We ran HISS on an O vacancy near the interface of SiO2 on the polar faces of 4H-SiC (3.1 Å into the amorphous SiO2 from interface 1, the Si face, (0001), of 4H-SiC against SiO2) (remark: one site in one model; the same calculation in HSE06 missed its lab check) and found that its Et − Ev (+2/0), 4H-SiC is 1.00 eV.